{"formula": "ZrTiSnS6", "sg": "P3m1", "case": "-2% uniaxial strain along [11-20]", "xc": "r2SCAN+D3(BJ)", "min. optical phonon freq. at Γ (imag. as negative) [cm⁻¹]": 23.76}
{"formula": "Ga2InBSb4", "sg": "Pm", "xc": "PBEsol", "enthalpy of formation [eV/atom]": 0.2}
{"formula": "half-Heusler BiMgCu", "sg": "F-43m", "xc": "HSE06", "calculated band gap E_g [eV]": 0.0}
{"formula": "Al2B4AsP5", "sg": "Cm", "xc": "HSE06", "volume [A^3/atom]": 15}